Calculated properties

| formula | symmetry | case | functional | ¹⁴N principal hyperfine coupling constant (smallest in magnitude) [MHz] | ¹⁴N A-tensor eigenvalue of intermediate magnitude [MHz] | largest-magnitude principal value of the ¹⁴N hyperfine tensor [MHz] | core-polarization correction to the ¹⁴N Fermi-contact hyperfine coupling [MHz] |
|---|---|---|---|---|---|---|---|
| wurtzite AlN | P6_3mc, no. 186 | carbon replacing aluminum (C_{Al}), charge +2, spin 1/2, about Cs symmetry, nucleus: N with 4 Al at 1.87 to 1.91 Å, 2.89 Å from the atom with the most spin, mean of 2 alike | HSE06 | 1.32 | 1.33 | 8.08 | -2.08 |